DFT results

* clean AlAs(110) surface, reaction Si (adatom) + Al (top layer) → Si (top layer) + Al (adatom) (incorporation of an adatom), 1.36 nm² cell: r2SCAN+rVV10 average distance from the Si adatom to its bonded host neighbors 2.48 Å, mean Si-host bond distance (Si in the surface layer) 2.45 Å
* clean GaN(11-20), neutral Si atom on Ga's site, 1.14 nm² cell: r2SCAN+rVV10 (remark: the reference has a trapped carrier, so it depends on that one's depth) average length of the bonds to the host lattice formed by silicon in the topmost atomic plane 1.76 Å, avg. Si-host bond length (Si in atomic layer 2) 1.77 Å, average bond distance ⟨r⟩ to the surrounding host atoms for Si in the third atomic plane 1.78 Å, mean length of the Si atom's bonds to the host (in the fourth atomic layer) 1.78 Å, mean length of the Si atom's bonds to the host (in the fifth atomic layer) 1.78 Å
* clean germanium-terminated silicon (001) surface, 2×1, reaction Si (adatom) + Ge (top layer) → Si (top layer) + Ge (adatom) (incorporation of an adatom), 2.36 nm² cell: r2SCAN+rVV10 average distance from the Si adatom to its bonded host neighbors 2.42 Å, mean Si-host bond distance (Si in the surface layer) 2.42 Å